Computed values

[r2SCAN+rVV10] bare bixbyite In2O3(111), reaction MoO2Cl2 → MoO2Cl* + Cl* (dissociative adsorption), periodic surface cell, 1.78 nm²: change in the pre-reaction adsorption energy on including ZPE = 0.03 eV, ΔZPE of reaction (separated reactants → product) = 0.02 eV
[DFT-r2SCAN] amorphous In-Ga-Zn oxide (In:Ga:Zn = 2:1:2), In atom (bonded to 6 O; 3.79 Å from the defect) at interstitial H (charge -1; as a hydroxyl; nearest metals Zn at 2.5 Å, In at 2.6 Å, Ga at 2.6 Å, Zn at 2.6 Å and Zn at 2.7 Å) (remark: not checked against measurements; a learned potential made the glass; it may ionize in a larger cell; metals trap two of the electrons, and in HSE06 such forms are almost never as stable as charge +1; without the cell's charged background, about 0.2 eV higher per unit of positive charge; with the core hole its sign may differ): initial-state In 1s core-level shift (CLS) from the mean In binding energy in the defect-free film = 0.27 eV, In 1s binding energy shift in the initial-state approximation, relative to the same atom without the defect = -0.08 eV